Computed values

With r2SCAN+rVV10, we obtain for monoclinic Pa$_2$BiS$_6$ (space group C2/m, no. 12) a volume of 24 Å³/atom.